Computed values

SiCl2F(a) → SiClF(a) + Cl(a) on the (110) face of CsCl-prototype RuSi terminated by both Ru and Si was studied in RPBE//rev-vdW-DF2 (remark: the saddle is mainly another motion than the bond's breaking), where its activation barrier from the adsorbed reactant equals 0.91 eV. the dissociation of adsorbed CH3C to adsorbed CH3 and C on the Si termination of IrSi(011) (cell with b < a < c) was studied in optB88-vdW//rev-vdW-DF2 (remark: the same calculation in rev-vdW-DF2 missed its lab check), where its activation barrier from the adsorbed reactant equals 2.24 eV. Within rev-vdW-DF2, the reaction Al(Me-amd)(CH3)2* → Al(Me-amd)(CH3)* + CH3* on Rh(111) (Me-amd: N,N'-dimethylacetamidinate) (remark: this method missed its lab check) is found to have an activation barrier from the adsorbed reactant of 0.25 eV and an energy of the transition state relative to the gas-phase reactant of -2.24 eV. Within optB88-vdW//rev-vdW-DF2, *Al(CH3CH(CH2)CH3)2F → *Al(CH3CH(CH2)CH3)2 + *F on CoAl(110) (Al/Co termination) (remark: the same calculation in rev-vdW-DF2 missed its lab check; only an estimate, as no saddle converged) is found to have an activation barrier from the adsorbed reactant of 0.74 eV and an energy of the transition state relative to the gas-phase reactant of -1.36 eV. Within RPBE//rev-vdW-DF2, AlHF2* → AlF2* + H* on Mo(110) (remark: a bond is so stretched that an adsorbate may be little more than its pieces) is found to have an activation barrier from the adsorbed reactant of 0.02 eV. Within r2SCAN+rVV10//rev-vdW-DF2, the reaction Ir(C2H4)* → Ir* + C2H4* on Ir(111) precovered with 3.9 CO per nm² (1.03 nm² cell) (remark: the same calculation in rev-vdW-DF2 missed its lab check on clean surfaces' barriers; DFT didn't follow the whole path) is found to have an activation barrier from the adsorbed reactant of 1.42 eV and a reverse activation barrier from the separately adsorbed products of 0.31 eV. the reaction Al(N(CH3)2)(Cp)* → Al(Cp)* + N(CH3)2* on Al-terminated Al3Ta(110) was studied in RPBE//rev-vdW-DF2, where its activation barrier from the adsorbed reactant equals 0.98 eV. Within r2SCAN+rVV10//rev-vdW-DF2, the reaction (CH3)2NNH2* → N(CH3)2* + NH2* on Mo/N-terminated β-Mo2N(001) (remark: the same calculation in rev-vdW-DF2 missed its lab check) is found to have an activation barrier from the adsorbed reactant of 0.26 eV and an energy of the transition state relative to the gas-phase reactant of -1.76 eV. Within optB88-vdW//rev-vdW-DF2, H atom transfer from adsorbed CH3C(CH3)N to the Si-terminated CoSi2(111) surface, leaving CH3C(CH2)N* (remark: the same calculation in rev-vdW-DF2 missed its lab check) is found to have an activation barrier from the adsorbed reactant of 1.54 eV. the SiHCH3* → SiCH3* + H* step on the Si-terminated RhSi(011) slab (MnP prototype, axes b < a < c) was studied in optB88-vdW//rev-vdW-DF2 (remark: the same calculation in rev-vdW-DF2 missed its lab check), where its activation barrier from the adsorbed reactant equals 0.37 eV. the reaction Al(Me-amd)Cl* → Al(Me-amd)* + Cl* on Al/Ir-terminated IrAl(110) (Me-amd: N,N'-dimethylacetamidinate) was studied in rev-vdW-DF2 (remark: this method missed its lab check), where its activation barrier from the adsorbed reactant equals 0.57 eV. F atom transfer from adsorbed TiF2 to the Al-terminated Al3Ti(110) surface, leaving TiF* was studied in optB88-vdW//rev-vdW-DF2 (remark: the same calculation in rev-vdW-DF2 missed its lab check), where its activation barrier from the adsorbed reactant equals 1.08 eV. Within r2SCAN+rVV10//rev-vdW-DF2, HCOOH* → COOH* + H* on Ni(111) (remark: the same calculation in rev-vdW-DF2 missed its lab check) is found to have an activation barrier from the adsorbed reactant of 0.44 eV and an energy of the transition state relative to the gas-phase reactant of -0.40 eV. SiF2N(CH3)2(ads) → N(CH3)2(ads) + SiF2(ads) on Si-terminated t-MoSi2(112) was studied in RPBE//rev-vdW-DF2, where its activation barrier from the adsorbed reactant equals 0.55 eV. the reaction SiBr* → Br* + Si* on Si-terminated TiSi(210) (axes b < c < a) was studied in optB88-vdW//rev-vdW-DF2 (remark: the same calculation in rev-vdW-DF2 missed its lab check), where its activation barrier from the adsorbed reactant equals 0.08 eV. the reaction SiH2CH2CHCH2* → CH2CHCH2* + SiH2* on Co/Si-terminated CoSi(100) was studied in r2SCAN+rVV10//rev-vdW-DF2 (remark: the same calculation in rev-vdW-DF2 missed its lab check; the slab's lower magnetic state isn't used), where its activation barrier from the adsorbed reactant equals 0.93 eV. the reaction CHC* → CH* + C* on Ni-terminated δ-Ni2Si(100) (axes b < a < c) was studied in RPBE//rev-vdW-DF2, where its activation barrier from the adsorbed reactant equals 2.00 eV. Within rev-vdW-DF2, the reaction CH3OH* → CH3O* + H* on Si-terminated tetragonal WSi2(112) (remark: this method missed its lab check) is found to have an activation barrier from the adsorbed reactant of 0.42 eV and an energy of the transition state relative to the gas-phase reactant of -0.30 eV. the formation of N(CH3)2* and an adsorbed hydrogen atom from HN(CH3)2* on silicon-terminated C49-type TiSi2(021) (Miller indices for a < c < b) was studied in RPBE//rev-vdW-DF2, where its activation barrier from the adsorbed reactant equals 1.23 eV and its energy of the transition state relative to the gas-phase reactant equals 0.77 eV. Within RPBE//rev-vdW-DF2, iodine transfer from adsorbed HfI3 to the Si-terminated HfSi(210) surface (b < c < a setting) to form adsorbed HfI2 is found to have an activation barrier from the adsorbed reactant of 0.45 eV. Within RPBE//rev-vdW-DF2, the reaction RuO(OH)* → RuO2* + H* on Ru(10-15) is found to have an activation barrier from the adsorbed reactant of 0.85 eV. the reaction CHCHCHCHCHCHCCH* → CHCHCHCHCCH* + C2H2* on Al-terminated θ-CuAl2(001) was studied in r2SCAN+rVV10//rev-vdW-DF2 (remark: the same calculation in rev-vdW-DF2 missed its lab check; the surface itself rearranges), where its activation barrier from the adsorbed reactant equals 1.64 eV. Within RPBE//rev-vdW-DF2, C–N bond cleavage in chemisorbed CN, leaving C and N adatoms on Co(0001) is found to have an activation barrier from the adsorbed reactant of 2.03 eV. Within r2SCAN+rVV10//rev-vdW-DF2, dissociation of adsorbed Ni(CH3N(CH3)CHCH(CH3)O) into adsorbed Ni and adsorbed CH3N(CH3)CHCH(CH3)O on Ni/Si-terminated NiSi(111) (remark: the same calculation in rev-vdW-DF2 missed its lab check) is found to have an activation barrier from the adsorbed reactant of 0.84 eV.